First-principles data

- initially bare hexagonal La2O3(0001), after adsorbing 7.5 HCl per nm², removal of one surface atom as H2O(g), 1.20 nm² cell: rev-vdW-DF2//r²SCAN+rVV10 (remark: not checked against measurements; a rebuilt layer, which a real surface needn't reach; an upper bound) energy required for removal at the least strongly held site found, any ligands being taken from the surface 1.68 eV